First-principles data

With PBEsol, we obtain for Ga substituting for Mg in MgCdHgTe3 (P3m1) (1 in 4) (remark: doubtful: the moment doesn't fit the electron count, so bands are partly filled on this k-mesh) a total spin moment ms of the cell of 0.555 μB and a largest on-site spin moment of 0.114 μB. Calculations on In_Sb^0 in trigonal In2AsSb (P3m1, trigonal) ((0001)-oriented, in-plane biaxial strain of +1%, supercell size 36 atoms) with HSEsol (remark: doubtful) yield a total spin moment ms of the cell of 0.000 μB. With MACE-MPA-0 (machine-learned potential), we obtain for triclinic SnGe2SiO8 (P-1, triclinic) a volume of 9.9 A^3/atom. Calculations on an ultrathin sheet of HfZrS2Te2 with PBEsol yield a computed energy band gap of 0.00 eV. Calculations on LiNH2O3 (P21/c) with optB88-vdW (remark: doubtful) yield a hole effective mass (harmonic mean over directions) of 6.408 m₀. Calculations on orthorhombic Pd2Pt4Ge3 (Amm2, orthorhombic) with MS2 (remark: doubtful: it includes the strain energy of another functional's geometry) yield a mixing enthalpy with respect to P-62m Pd2Ge and P-62m Pt2Ge of 3.922 meV per atom. Calculations on an ultrathin sheet of monoclinic BiSb3Se3Te3 (Cm, monoclinic) (2L) with HSE06@PBE (remark: doubtful) yield an EA of 4.72 eV. Calculations on Al2SeS (R3m) with r2SCAN+D3(BJ) yield a computed min. direct gap of 2.831 eV. Calculations on a (001) slab of triclinic RuP4 (film thickness 4.7 Å) with MACE-MPA-0 (machine-learned potential) yield a surface energy σ of 1.29 J/m². Calculations on a (10-10) slab of 2H-SiC (P6_3mc, hexagonal) (8.0 Å thick hydrogen-passivated film) with HSE06@PBE yield an ionisation energy of 5.57 eV. Calculations on monoclinic InGaAlP3 (Cm, monoclinic) with PBE yield a min. optical phonon freq. at Γ (imag. as negative) of 80.07 cm-1, a mean clamped-ion dielectric constant of 9.892 and a static refractive index n(0) averaged over directions of 3.145. Calculations on a (11-20) slab of rhombohedral GaAlNP (R3m, rhombohedral) (film thickness 8.6 Å) with r2SCAN yield an ionisation energy of 4.82 eV.